- WC in P-6m2, No. 187, Ru randomly substituted for W, 24% of W sites, equivalent to 11.8 per 100 total lattice sites: DFT (PBEsol) typical nearest-neighbour Ru–Ru separation 2.83 Å, typical separation of Ru from its nearest W neighbour 2.80 Å, typical separation of Ru from its nearest C neighbour 2.16 Å, typical nearest-neighbour W–W separation 2.81 Å, typical separation of W from its nearest C neighbour 2.16 Å, typical nearest-neighbour C–C separation 2.80 Å